DFT results

r2SCAN+rVV10 gives LiYCdCl6 (P-31c, no. 163) an electron density of states mass of 0.91 m_e, an effective density of conduction states at 300 K of 2.2e+19 per cm³, a distance to the next conduction band of 0.02 eV, a hole mass of 3.4 m_e, a hole density of states mass of 4.7 m_e and an effective density of valence states at 300 K of 2.6e+20 per cm³.
r2SCAN+rVV10 predicts that Ag3BiCl7 (Cm, no. 8) has an electron density of states mass of 14 m_e, an effective density of conduction states at 300 K of 1.3e+21 per cm³, a distance to the next conduction band of its spin of 2.72 eV, a hole mass of 26 m_e, a hole density of states mass of 14 m_e and an effective density of valence states at 300 K of 1.3e+21 per cm³.
DFT-r2SCAN predicts that TlFe2S3 (P2_1/m, no. 11) has an electron density of states mass of 8.2 m_e, an effective density of conduction states at 300 K of 5.9e+20 per cm³, a distance to the next conduction band of its spin of 0.00 eV, a hole mass of 2.4 m_e, a hole density of states mass of 2.3 m_e and an effective density of valence states at 300 K of 8.5e+19 per cm³.
DFT-r2SCAN gives Pb3(B3O7)(NO3) (Pnma, no. 62) an electron density of states mass of 6.3 m_e, an effective density of conduction states at 300 K of 4e+20 per cm³, a distance to the next conduction band of 0.00 eV, a hole mass of 7.2 m_e, a hole density of states mass of 6.2 m_e and an effective density of valence states at 300 K of 3.9e+20 per cm³.
r2SCAN+rVV10 predicts that Rb4ZrS4 (P4_2/nmc, no. 137) has an electron density of states mass of 0.90 m_e, an effective density of conduction states at 300 K of 2.2e+19 per cm³, a distance to the next conduction band of 0.14 eV, a hole mass of 6.0 m_e, a hole density of states mass of 8.9 m_e and an effective density of valence states at 300 K of 6.6e+20 per cm³.
r2SCAN+U predicts that TiTaO4 (Cmm2, no. 35) has an electron density of states mass of 3.8 m_e, an effective density of conduction states at 300 K of 1.8e+20 per cm³, a distance to the next conduction band of its spin of 0.01 eV, a hole mass of 26 m_e, a hole density of states mass of 13 m_e and an effective density of valence states at 300 K of 1.1e+21 per cm³.
DFT-r2SCAN gives YHfSbO6 (P-31c, no. 163) an electron density of states mass of 0.62 m_e, an effective density of conduction states at 300 K of 1.2e+19 per cm³, a distance to the next conduction band of 0.26 eV, a hole mass of 5.5 m_e, a hole density of states mass of 19 m_e and an effective density of valence states at 300 K of 2e+21 per cm³.
r2SCAN+rVV10 predicts that Pd(SO4)2 (C2/m, no. 12) has an electron density of states mass of 3.7 m_e, an effective density of conduction states at 300 K of 1.8e+20 per cm³, a distance to the next conduction band of 0.30 eV, a hole mass of 7.9 m_e, a hole density of states mass of 14 m_e and an effective density of valence states at 300 K of 1.3e+21 per cm³.
r2SCAN+U+rVV10 gives Na2CdMnBr6 (R3, no. 146) an electron density of states mass of 0.40 m_e, an effective density of conduction states at 300 K of 6.4e+18 per cm³, a distance to the next conduction band of its spin of 0.67 eV, a hole mass of 1.5 m_e, a hole density of states mass of 2.4 m_e and an effective density of valence states at 300 K of 9.5e+19 per cm³.
DFT-r2SCAN gives K2CuMnS4 (Fddd, no. 70) an electron density of states mass of 1.2 m_e, an effective density of conduction states at 300 K of 3.3e+19 per cm³, a distance to the next conduction band of its spin of 0.00 eV, a distance to the conduction bottom of the other spin of 1.00 eV, a hole mass of 1.4 m_e and a hole density of states mass of 3.0 m_e.
r2SCAN+rVV10 predicts that Ba2Sr2Bi2O (I4/mmm, no. 139) has an electron density of states mass of 0.26 m_e, an effective density of conduction states at 300 K of 3.4e+18 per cm³, a distance to the next conduction band of 0.96 eV, a hole mass of 0.28 m_e, a hole density of states mass of 0.86 m_e and an effective density of valence states at 300 K of 2e+19 per cm³.
r2SCAN+U predicts that ScTaV2O6 (R3) has an electron density of states mass of 6.0 m_e, an effective density of conduction states at 300 K of 3.7e+20 per cm³, a distance to the next conduction band of its spin of 0.22 eV, a distance to the conduction bottom of the other spin of 0.15 eV, a hole mass of 5.4 m_e and a hole density of states mass of 5.3 m_e.